Computed values

formula	symmetry	case	functional	result
HgHfF6	R-3	-	r2SCAN	volume 16.2 Å³/atom
tetragonal BaBe2N2	I4/mcm	-	r2SCAN	magnetic moment 0.00 μB/atom
orthorhombic InGa3AsP3	Amm2	-	r²SCAN+rVV10	density-of-states mass of the electrons 0.13 mₑ; electron mass in the lightest direction 0.11 mₑ; electron mass in the heaviest direction 0.16 mₑ; electrons' distance to the next band at their edge 0.35 eV; density-of-states mass of the holes 0.50 mₑ; hole mass in the lightest direction 0.13 mₑ
tetragonal KLi2F3	I4/mmm	-	r²SCAN+rVV10	density 2.73 g/cm³; energy above competing phases 14 meV/atom; cohesive energy 4.25 eV/atom
tetragonal Cs2Al[B(OH)4](OH)4	P42/n	-	r2SCAN	magnetic moment 0.00 μB/atom
orthorhombic InTeCl	Pnma	-	a calculation of effective masses (r²SCAN on HSE06+D3's structure, without spin-orbit coupling)	mean hole mass 0.91 mₑ; density-of-states mass of the electrons 0.26 mₑ; electron mass in the lightest direction 0.20 mₑ; electron mass in the heaviest direction 0.33 mₑ; electrons' distance to the next band at their edge 0.66 eV; density-of-states mass of the holes 2.21 mₑ
orthorhombic PbGe2S3	Cmc21	face: (0 1 0)	a search for surface states (r²SCAN+rVV10)	calculated part of the gap that surface states fill 0.00 eV; calculated reach of filled surface states into the gap 0.00 eV; calculated reach of empty surface states into the gap 0.00 eV
rhombohedral Y2Cu6Zn11	R-3m	-	r2SCAN	formation energy -0.25 eV/atom
tetragonal Na5TaSi2O9	P4mm	-	r2SCAN	volume 13.1 Å³/atom
YbSnAs	P4/nmm	-	r2SCAN	volume 25.9 Å³/atom
triclinic NbMoO5(OH)	P1	-	r2SCAN	formation energy -2.19 eV/atom
hexagonal ScRh3B2	P-62m	-	r²SCAN, from the elastic constants	longitudinal sound speed of a polycrystal 6.69 km/s; shear sound speed of a polycrystal 3.54 km/s; Debye temperature from the elastic constants 506 K